Simulation summary

Calculations on scheelite holmium chromate with r2SCAN+U yield a heat of formation of -2.8 eV per atom.

With r2SCAN, we obtain for Sr<sub>2</sub>Ga<sub>3</sub>Si<sub>4</sub> in #11 a heat of formation of -0.3 eV per atom.